DFT-HSE06 gives the (11-20) face of Mo3 Nb2 (R-3m, #166) (9.0 Å thin film) a work function φ of 4.44 eV.
r²SCAN+rVV10 predicts that the (11-20) surface of Ta3Ru4Al (R-3m) (8.7 Å film) has a work function φ of 4.78 eV.
optB88-vdW gives the (10-10) face of N3 Ru1 Ta2 (P-62m, #189) (17.7 Å thin film) a work function φ of 5.02 eV.
DFT-r2SCAN gives the (100) face of Ba2 Bi3 O2 Sr4 (I4/mmm, #139) (7.6 Å thin film) a work function φ of 2.98 eV.